Simulation summary

ZrAl₂Si (space group I4/mmm, tetragonal), (100) facet, 9.6 Å film; DFT-LDA; E_vac − EF 4.60 eV
Zr₅AlC₂ (space group P-6m2, hexagonal), zinc on the aluminum site (Zn_Al), 1 in 4; PET-MAD-S 1.6 (machine-learned potential); substitution energy 0.61 eV
Nb₃Se₂, neutral niobium vacancy (V_Nb) (10-fold site) in a sheet, 45-atom cell; HSEsol; E_vac − EF 4.17 eV
Be₃HgTe₂S₂ (space group Cmm2, orthorhombic); WC; hole effective mass (harmonic mean over directions) 0.237 mₑ; GH 30.97 GPa; E_VRH 80.30 GPa; highest zone-center phonon frequency of the computed cell 529.5 cm⁻¹; Hill-averaged Poisson ratio 0.297; speed of sound (longitudinal, polycrystalline) 4.418 km/s